formula	symmetry	method	reflectance at 450 nm [%]	reflectance at 550 nm [%]	reflectance at 633 nm [%]	reflectance at 650 nm [%]
Sr2In5Sn	I4mm	r²SCAN	64	60	62	62
BaCa2Ag2	I4/mmm	r²SCAN	61	71	76	77
LaPtGe	I41md	r²SCAN	38	37	50	51
FeIrZn	Imm2	r²SCAN	55	55	56	57
ZrTiCr4	F-43m	r²SCAN	57	59	61	61
NiRh2Te2	Ibam	r²SCAN	57	56	57	57
Ag4In	Fdd2	r²SCAN	72	76	74	74
LaMgPd2P2	P-3m1	r²SCAN	35	35	31	31
Ta5AlSi2	I4/mcm	r²SCAN	46	50	52	52
Sc4Pt2In5	P2/m	r²SCAN	49	54	57	59
Cu2AgIn	Fm-3m	r²SCAN	47	27	94	94
Sc2ZnS	Cmcm	r²SCAN	32	48	61	62
Ca2Mg3Au9	C222	r²SCAN	63	71	66	66
Ca2Pt2Ag	C2/c	r²SCAN	45	45	45	45
TiMoGe4	Cmmm	r²SCAN	53	54	55	55
ScIr2Si4	Pnma	r²SCAN	44	45	42	42
Ba3Au2In9	Immm	r²SCAN	63	62	62	62
Pd5Cu4Ag	P4/mmm	r²SCAN	55	60	62	63
Ca3Ni2Zn2P4	P-3m1	r²SCAN	29	29	26	27
Cu7Zn2Al2	Imm2	r²SCAN	54	61	68	68
YMg3Ir	P21/m	r²SCAN	55	58	62	63
La2NSe	R3m	r²SCAN	24	21	23	28
LaAu2ZnGe	I-4m2	r²SCAN	53	60	61	61
LiRhP	P4/nmm	r²SCAN	46	36	30	29